Simulation summary

| crystal | symmetry | system | functional | remark | result | lab value |
|---|---|---|---|---|---|---|
| FePtNi2 | P2/m, no. 10 | - | EAM (force field) | without LO-TO splitting | highest-frequency Γ mode without LO–TO splitting 284 cm-1 | - |
| NbW3CN3 | P3m1 | - | PET-OMat-S (machine-learned potential) | - | heat of formation -0.40 eV/atom | - |
| MgY2NiAu | Cmmm | - | PBEsol | - | heat of formation -0.58 eV/atom | - |
| tantalum carbide | P6_3mc, no. 186 | - | r2SCAN | - | heat of formation -0.23 eV/atom | TaC (Fm-3m): formation enthalpy -35 kcal/mol (298 K) |
| Sc3InN4 | R-3m, no. 166 | - | PBEsol | - | heat of formation -1.48 eV/atom | - |
| B2PAs | P-4m2 | - | PBEsol | - | B_0 155 GPa | - |
| HgZnS2 | P3m1, no. 156 | +1% [11-20] uniaxial strain | PBE | - | a-axis length 4.020 Å; lattice constant c 20.04 Å; crystallographic density D_x 5.821 g/cm³; mean nearest-neighbor separation 2.444 Å; shortest S nearest-neighbour distance 2.350 Å; distance from sulfur to the furthest atom in its first coordination sphere 2.566 Å | - |
| AgAuBi2 | Immm, no. 71 | - | MACE-MPA-0 (machine-learned potential) | - | lowest zone-center optical phonon frequency (negative if imaginary) 38.89 cm-1 | - |
| delafossite CuAlO2 | R-3m | - | SCAN | doubtful: it includes the strain energy of another functional's geometry | total-energy difference E − E_P3m1 -488.7 meV atom⁻¹ | - |
| Ag2AlGaS4 | I-4, no. 82 | - | PET-OMAD-S+D3(BJ) (machine-learned potential) | - | cell volume per atom 20.2 Å^3/atom | - |
| SiGe | Pmma | +3% biaxial strain in the (010) plane, other dimensions held | LDA | - | lowest zone-center optical phonon frequency (negative if imaginary) 108.9 cm-1 | - |
| Ba2TiRuO6 | P4/mmm, no. 123 | - | WC | - | net magnetic moment μ 0.08 μB/atom | - |
| Nb6Mn8Ni8Si7 | Fm-3m, no. 225 | - | PBE | - | heat of formation -0.47 eV/atom | - |
| TaMoSe4 | P-6m2, no. 187 | biaxially strained by +1.2% in the (0001) plane | LDA | - | mean density of states in a window of roughly ±0.2 eV centred on E_F 0.445 states/eV per atom; strain energy per atom 4.113 meV atom⁻¹; half-trace of the in-plane stress tensor (compression negative) 2.700 GPa | - |
| MnFeCoNi | P4mm | on the lattice of MnFePdNi | r2SCAN | - | net magnetic moment μ 1.49 μB/atom | unstrained MnFeCoNi (fcc, Fm-3m): saturation moment per atom 0.19 μB (as-cast, not at 0 K) |
| HfNbTi2O8 | Pmmm, no. 47 | - | r2SCAN | - | a-axis length 3.063 Å; cell length b 6.620 Å; lattice constant c 6.713 Å; crystallographic density D_x 6.040 g/cm³; mean nearest-neighbor separation 2.002 Å; shortest O nearest-neighbour distance 1.965 Å | - |